At the DFT-PBEsol level, adsorbed atomic Cl on the (100) surface of Cu [Fm-3m] (unreconstructed, with the step along [011], on the vicinal (9 -1 1) surface with terraces 11.4 Å wide, one Cl per 7.6 Å of step, with Cl at the step, bonded to 2 Cu of the step's edge) (remark: not checked against measurements) shows an energy relative to its best terrace site of -0.12 eV.
At the r2SCAN+rVV10 on rescaled PBEsol geometries level, adsorbed atomic O on the (111) surface of Rh [Fm-3m] (unreconstructed, with the B step (close-packed, with a triangular microfacet), on the vicinal (332) surface with terraces 12.3 Å wide, one O per 8.0 Å of step, with O at the step, bonded to 2 Rh of the step's edge) (remark: not checked against measurements; run without spin, though the metal is nearly magnetic) shows an energy relative to its best terrace site of -0.12 eV.
At the RPBE on rescaled PBEsol geometries level, atomic nitrogen adsorbed on the (0001) surface of hexagonal Ru [P6₃/mmc, No. 194] (unreconstructed, with the B step (close-packed, with a triangular microfacet), on the vicinal (01-19) surface with terraces 10.5 Å wide on average, between A and B steps in turn, one N per 8.1 Å of step, with N at the step, bonded to 2 Ru of the step's edge) (remark: not checked against measurements) shows an energy relative to its best terrace site of 0.32 eV.
According to DFT-PBEsol, atomic chlorine adsorbed on the (111) surface of cubic Ag [Fm3̄m, No. 225] (unreconstructed, with the A step (close-packed, with a square microfacet), on the vicinal (557) surface with terraces 14.1 Å wide, one Cl per 8.6 Å of step, with Cl at the step, bonded to 2 Ag of the step's edge) (remark: not checked against measurements) has an energy relative to its best terrace site of -0.15 eV.